aqueous-phase [Hf(C₄H₄O₅)(H₂O)₅]2+, dodecahedral, singlet, ligand bound by 1 alcohol O and 2 carboxyl O, protonated at carboxyl O; ligand, in any protonation state: L-malate | ωB97M-V/SMD//B3LYP-D4 with no outer waters | intrinsic atomic orbital charge on Hf: 1.77 e | intrinsic atomic orbital charge on the L-malate ligand: -0.90 e | mean intrinsic atomic orbital charge per water ligand: 0.23 e | intrinsic atomic orbital charge on the most positive H: 0.451 e